Calculated properties

The point defect Cl$_\text{S}$ in orthorhombic lithium orthothioborate (space group Pnma) (site 8d at 0.08 0.59 0.24, in the growth that favours it most) was studied in r2SCAN with HSE06 band edges, where its formation energy with Fermi level at valence band top (charge +1) equals -0.35 eV, its formation energy with Fermi level at valence band top (charge 0) equals 2.56 eV and its formation energy with Fermi level at valence band top (charge -1) equals 5.83 eV.